Calculated properties

formula; case; functional; remark; segregation energy from the same defect in bulk WSi2 (negative if bound) [eV]
diffusion of the Si self-interstitial along the coincidence interface of tetragonal WSi2(110) with N-terminated TiN(111); surface cell ratio 4:9, misorientation 0.2°, ε1 = 1.2% and ε2 = 0.4% in TiN; DFT (r2SCAN); "this method missed its lab check; an idealized interface"; -5.88